When the Pd_Ni defect (site 1 of 3) in PtNi3 in R-3m (with 16.7% palladium) is calculated with r2SCAN, the density of states within about 0.4 eV of the Fermi level is 0.916 states/eV per atom, the spin polarisation near the Fermi level is -64.21 %, the net spin moment of the cell is 4.992 μB and the largest spin moment on one atom is 1.047 μB.
When a free-standing 2D crystal of rhombohedral chromium(III) chloride (2 monolayers) is calculated with LDA (VWN)+U, the net moment is 0.75 μB per atom.
When the (010) surface plane of zinc metatitanate (ZnTiO3) in Pna21 (5.1-Å-thick slab) is calculated with HSE06, the calculated band gap is 4.55 eV. Experiment gives bulk ZnTiO3 (R-3) a band gap of 3.1 eV.
We ran r2SCAN on PtPdTe4(010) in P21/c (6.8-Å-thick slab) (remark: doubtful: this method may have relaxed the cell to another structure than the given one) and found that its surface energy is 0.18 J/m².
We ran RPBE on ordered Ge0.5Si0.5O2(100) in P21 (4.4-Å-thick slab) and found that its calculated smallest direct gap is 4.463 eV.
We ran r2SCAN on a neutral Fe vacancy (next to 12 Fe) in MnFe3 in P-6m2 (36-atom cell, Mn-rich) and found that its defect formation energy is 2.63 eV.
We ran PBEsol on a neutral O interstitial in NbO2 in I41/a (24-atom cell, Nb-rich) and found that its defect formation energy is 2.20 eV.
When a free-standing 2D crystal of LiSbO2 in P4mm (2 monolayers) is calculated with r2SCAN+rVV10 (remark: doubtful), the electron affinity is 2.92 eV.
When the v_Ti^{×} defect in orthorhombic barium titanate (periodic cell with 30 atoms) is calculated with PBEsol, the mean outward shift of the defect site's first shell of neighbours is 0.192 Å and the largest shift of a host atom is 0.299 Å.
When zinc-blende cadmium sulfide(110) in F-43m (16.8-Å-thick slab) is calculated with vdW-DF-cx (remark: doubtful: it includes the strain energy of another functional's geometry), the surface energy is 0.52 J/m².
We ran MACE-MPA-0 (machine-learned potential) on CaCdNi5Zn5 in P3m1 and found that its shear modulus (Hill average) is 40.23 GPa, its Young's modulus (Hill average) is 104.7 GPa and its highest zone-centre vibration of the computed cell is 292.8 cm⁻¹.
We ran r2SCAN on ZnInAlO4(11-20) in R3m (4.9-Å-thick slab) and found that its electron affinity is 4.09 eV.
When Hf2TiSe4Te2 in P3m1 is calculated with PBEsol (remark: doubtful: it includes the strain energy of another functional's geometry), the energy of formation is -1.10 eV per atom.
When the N_O defect in SrCu2O2 in I41/amd (with 25% nitrogen) is calculated with PBE, the net spin moment of the cell is 0.948 μB and the largest spin moment on one atom is 0.241 μB.
We ran PBEsol+D3(BJ) on ordered Ga0.5Al0.5As in Pmn21 and found that its volume is 22.2 Å³ per atom.
When Si7C in P-43m is calculated with PBEsol, the lattice constant a is 5.167 Å.